C8H8OS2 (P-1); r2SCAN+D3(BJ)-ATM (remark: doubtful: the cell may not be fully relaxed); average electron effective mass: 4.58 m0
HfGa2F8 (C2/m); DFT-PBEsol (remark: doubtful); average electron effective mass: 1.04 m0
BaAlBO3F2 (P6_3/m); DFT-PBEsol; average electron effective mass: 0.45 m0
NiAs-type magnesium telluride, ε_[11-20] = +2%, uniaxial; DFT-PBEsol; average electron effective mass: 0.28 m0
CSe2 (carbon diselenide) (P4_2/mnm), at a pressure of 4.5 GPa; HLE17; average electron effective mass: 0.83 m0
Sc6MoO12 (R-3); mBJ (remark: doubtful); average electron effective mass: 5.94 m0
C31H19N3 (Cc); rVV10; average electron effective mass: 5.94 m0
C8H20Cl4Se2Sn (P21/c), at 2 GPa; rVV10; average electron effective mass: 1.71 m0
PbH3Br (Cmc2_1), at a pressure of 2.5 GPa; r2SCAN-L; average electron effective mass: 0.33 m0
Ba3Sc2Bi4 (C2/m), +0.75% biaxial strain in the (100) plane; WC (remark: doubtful); average electron effective mass: 1.07 m0
CsBi4Te6 (C2/m), +2% biaxial strain in the (100) plane; HSEsol; average electron effective mass: 0.36 m0
C20H16Br2 (P-1), at a pressure of 4.5 GPa; r2SCAN+D3(BJ); average electron effective mass: 1.12 m0
C2H12N12O4 (C2/c), at a pressure of 1 GPa; DFT (LDA); average electron effective mass: 7.34 m0
Ba2Zn2PSbO (Cm), cell parameters taken from Ba2Zn2PAsO; DFT (LDA) (remark: doubtful: the gap is so narrow that the bands may be inverted); average electron effective mass: 0.20 m0
SrCd2Br6 (C2/m); GLLB-SC; average electron effective mass: 0.43 m0
BaSrCuAsO (Cm); r2SCAN+D4; average electron effective mass: 0.89 m0